DFT results

AgTlSnCl₅F (space group P1, No. 1) by r²SCAN (remark: doubtful) → m_h* (harmonic average over directions) 6.013 m0
Zr₄Pt₃NiGe₄ (space group R3m, No. 160) by PBEsol → m_h* (harmonic average over directions) 0.505 m0, shear modulus (VRH average) 67.72 GPa, Hill-averaged Young's modulus 177.5 GPa, elastic stiffness coefficient c11 249.8 GPa, elastic stiffness coefficient c12 112.8 GPa
LiScTe₂ (space group R-3m, No. 166) by r²SCAN → m_h* (harmonic average over directions) 0.309 m0
CsKLi₂Te₂ (space group P-3m1, No. 164) by r²SCAN → m_h* (harmonic average over directions) 0.828 m0
Ga₄Ge₄TeS₃ (space group Pm, No. 6) by r2SCAN+rVV10 → m_h* (harmonic average over directions) 0.205 m0, shear modulus (VRH average) 22.49 GPa, Hill-averaged Young's modulus 55.93 GPa, Γ-point frequency of the computational cell's topmost phonon branch 321.8 cm⁻¹, mixing energy relative to GaGeTe and GaGeS in the R-3m structure 9.448 meV/atom, Poisson's ratio ν_H in the Hill approximation 0.243
AlInGa₄PAs₅ (space group Pmm2, No. 25) by AM05 → m_h* (harmonic average over directions) 0.116 m0, mixing energy relative to In₂Ga₄PAs₅ and Al₂Ga₄PAs₅ in the Pmm2 structure 5.217 meV/atom
HgTlInSnBr₄ (space group Cm, No. 8) by r²SCAN → m_h* (harmonic average over directions) 0.581 m0
Al₂TaAsO₈ (space group Cmmm, No. 65) by r²SCAN → m_h* (harmonic average over directions) 1.631 m0